The recoil ejection of I from the surface of Si(111), with one H on each top Si atom, then modified (H replaced by I: 5.2 per nm²) (kick along the outward normal to the I atom, which has 1 I-Si bond to the surface and is outermost, 1.15 nm² cell at 0 K, one trajectory after a recoil of 3.7 eV) was studied in r2SCAN molecular dynamics, where its greatest force pulling the I back equals 1.91 eV/Å, its rise of the I at the greatest force equals 0.75 Å, its angle of its flight from the normal (as the I comes clear) equals 5 degrees, its kinetic energy of its lateral motion (as the I comes clear) equals 0.00 eV, its kinetic energy of the slab (as the I comes clear) equals 0.75 eV and its largest displacement in the slab (as the I comes clear) equals 0.18 Å.